At the PBEsol level, Na2PbBr4 (space group C2/m) shows an E_f of -1.35 eV atom⁻¹.